CdSiSb2 (space group I-42d)
functional: HSE06+SOC
undoped Seebeck coefficient α at 600 K (scattering rate ∝ DOS): -654 μV/K
undoped Seebeck coefficient α at 900 K (scattering rate ∝ DOS): -399 μV/K

Ru3PtY2Ba6O18 (space group #156)
functional: hybrid DFT (HSE06)
high-frequency relative permittivity: 5.14
refractive index n: 2.27
birefringence Δn: 0.329
sub-gap reflectivity R: 0.150
electronic polarizability αe: 61.0 Å³ per formula unit

CrBiCa2O6 (space group #36)
functional: r2SCAN+U
r.m.s. amplitude of vibration of chromium parallel to the a axis at 298 K: 0.092 Å
rms displacement of Cr along the b axis at 298 K: 0.080 Å
rms displacement of Cr along c at 298 K: 0.072 Å
r.m.s. amplitude of vibration of oxygen parallel to the a axis at 298 K: 0.105 Å
rms displacement of O along the b axis at 298 K: 0.107 Å
rms displacement of O along c at 298 K: 0.097 Å

In3SbS6 (space group #11), conduction electrons
functional: HSE06+SOC
thermopower at 600 K for a doping level of 1e+18 cm⁻³: -623 μV/K
thermopower at 600 K for a doping level of 1e+19 cm⁻³: -425 μV/K
thermopower at 600 K for a doping level of 1e+20 cm⁻³: -232 μV/K
thermopower at 600 K for a doping level of 1e+21 cm⁻³: -87 μV/K

BiK3O3 (space group #217)
functional: DFT (r2SCAN)
highest infrared-active longitudinal optical mode frequency: 578 1/cm

Ti2Zn2CaO7 (space group #44), T/K = 300
functional: DFT (r2SCAN)
phonon frequency below which 50% of the heat is carried for a grain size of 100 nm: 88 1/cm
phonon frequency below which 90% of the heat is carried for a grain size of 100 nm: 301 1/cm

AuLaBaS3 (space group #63), conduction electrons
functional: r2SCAN+SOC
thermopower at 900 K for a doping level of 1e+18 cm⁻³: -686 μV/K
thermopower at 900 K for a doping level of 1e+19 cm⁻³: -488 μV/K
thermopower at 900 K for a doping level of 1e+20 cm⁻³: -293 μV/K
thermopower at 900 K for a doping level of 1e+21 cm⁻³: -119 μV/K

γ′-Co4N
functional: DFT-PBEsol
resistivity ρ at 300 K: 45 μΩ·cm